At the PBEsol level, Yb2Ni12As7 (#174) shows a D(E) averaged from about 0.4 eV below to about 0.4 eV above EF of 1.275 states/eV per atom.
According to PBEsol, La substituting for Hf in Hf2Cr3Si (P63/mmc) (1 in 12) has a D(E) averaged from about 0.4 eV below to about 0.4 eV above EF of 0.881 states/eV per atom.
According to r2SCAN, a neutral Si-on-Pt antisite defect (next to 4 Si) in Sc3Pt7Si4 (#2) (simulation box of 28 atoms) has a D(E) averaged from about 0.4 eV below to about 0.4 eV above EF of 0.417 states/eV per atom.
At the r²SCAN+rVV10 level, NiAuSn4 (#123) shows a D(E) averaged from about 0.4 eV below to about 0.4 eV above EF of 0.416 states/eV per atom.
According to r2SCAN, Co4Ag4CuRu3 (Cm) has a D(E) averaged from about 0.4 eV below to about 0.4 eV above EF of 0.713 states/eV per atom, a spin polarisation in the vicinity of the Fermi level of -34.82 % and a max. atomic spin moment ms of 2.141 μ_B.
At the PBEsol level, a neutral native Pd interstitial in cubic NpPd3 (simulation box of 32 atoms) shows a D(E) averaged from about 0.4 eV below to about 0.4 eV above EF of 1.823 states/eV per atom, a total magnetization of the cell of 0.000 μ_B and a max. atomic spin moment ms of 3.241 μ_B.
According to optPBE-vdW, Y5IrRhO12 (#5) has a D(E) averaged from about 0.4 eV below to about 0.4 eV above EF of 0.382 states/eV per atom, a spin polarisation in the vicinity of the Fermi level of 3.55 % and a max. atomic spin moment ms of 0.767 μ_B.
According to PBEsol, La on the Sr site in SrCuIn3 (#107) (substituted fraction x = 1/5) has a D(E) averaged from about 0.4 eV below to about 0.4 eV above EF of 0.393 states/eV per atom.
At the PBEsol level, a neutral Sn monovacancy (site 2 of 2) in ordered Sn0.2Ge0.4Si0.4 (#44) (simulation box of 30 atoms) shows a D(E) averaged from about 0.4 eV below to about 0.4 eV above EF of 0.211 states/eV per atom.
At the AM05 level, Al on the Co site in MgLa2CoC (#123) (substituted fraction x = 1/6) shows a D(E) averaged from about 0.4 eV below to about 0.4 eV above EF of 0.711 states/eV per atom.
According to HSE06, Ca2ZnNAs (#123) has a D(E) averaged from about 0.4 eV below to about 0.4 eV above EF of 0.057 states/eV per atom, a GH of 57.51 GPa, a VRH Young's modulus of 138.1 GPa, a stiffness matrix element C11 of 149.4 GPa, a stiffness matrix element C12 of 23.10 GPa and a stiffness matrix element C13 of 44.53 GPa.
According to LDA, Ta2Nb4MoC7 (R-3m) has a D(E) averaged from about 0.4 eV below to about 0.4 eV above EF of 0.396 states/eV per atom.
According to v2-sregTM, Pd substituting for Pt in PtAg3 (Pm-3m) (1 in 8) has a D(E) averaged from about 0.4 eV below to about 0.4 eV above EF of 0.317 states/eV per atom.
According to HSE06, a neutral Zn monovacancy in Sc3Zn2Ga (#164) (simulation box of 36 atoms) has a D(E) averaged from about 0.4 eV below to about 0.4 eV above EF of 0.531 states/eV per atom.
At the r²SCAN+SOC level, Zr on the La site (8-fold site) in SrMg4La5 (#123) (substituted fraction x = 1/20) shows a D(E) averaged from about 0.4 eV below to about 0.4 eV above EF of 1.095 states/eV per atom.
At the vdW-DF2 level, Ca on the Cu site in T′-lanthanum copper oxide (substituted fraction x = 1/5) (remark: doubtful: a missing or small moment may come from starting with too little spin, or none) shows a D(E) averaged from about 0.4 eV below to about 0.4 eV above EF of 0.087 states/eV per atom.
At the r2SCAN level, As on the O site (site 3 of 3) in La3SnO3 (#2) (substituted fraction x = 1/12) shows a D(E) averaged from about 0.4 eV below to about 0.4 eV above EF of 0.192 states/eV per atom.
At the optPBE-vdW level, FeIr4 (#12) shows a D(E) averaged from about 0.4 eV below to about 0.4 eV above EF of 1.000 states/eV per atom and a max. atomic spin moment ms of 2.481 μ_B.
At the r2SCAN level, NbAu4Ag (#123) shows a D(E) averaged from about 0.4 eV below to about 0.4 eV above EF of 0.470 states/eV per atom.
According to r2SCAN, Cu on the Pd site in TaPd2 (#71) (substituted fraction x = 1/18) has a D(E) averaged from about 0.4 eV below to about 0.4 eV above EF of 0.545 states/eV per atom.
According to PBEsol, Nb on the W site in Ta3W2 (#139) (substituted fraction x = 1/10) has a D(E) averaged from about 0.4 eV below to about 0.4 eV above EF of 0.940 states/eV per atom.
According to HISS, NiAl8 (I4/mmm) has a D(E) averaged from about 0.4 eV below to about 0.4 eV above EF of 0.335 states/eV per atom.
According to r2SCAN, P substituting for N in Mn6FeGaN2 (Fm-3m) (1 in 8) has a D(E) averaged from about 0.4 eV below to about 0.4 eV above EF of 0.492 states/eV per atom, a spin polarisation in the vicinity of the Fermi level of -30.99 %, a total magnetization of the cell of 87.5 μ_B and a max. atomic spin moment ms of 3.247 μ_B.
At the r2SCAN level, a neutral In monovacancy (site 1 of 3) in SrPd6In6 (#12) (simulation box of 26 atoms) shows a D(E) averaged from about 0.4 eV below to about 0.4 eV above EF of 0.425 states/eV per atom.